HSE06 hybrid DFT predicts that SrMo5O8 (P21/c) has a calculated Eg (direct) of 0.72 eV and a density of 7.16 g/cc.
r2SCAN meta-GGA predicts that monoclinic AgErBaS3 (C2/m, no. 12) has a bulk elastic modulus of 63 GPa.
r2SCAN+rVV10 gives tetragonal Ga4Na (I4/mmm, no. 139) a density of 5.19 g/cc, an energy relative to competing phases of -37 meV per atom, a cohesive energy (E_coh) of 2.84 eV per atom and a density of states at the Fermi level of 0.17 per eV per atom.
HSE06+D3 gives tetragonal HgCuSe2 (I-42d, no. 122) a volume of 23.3 A^3/atom.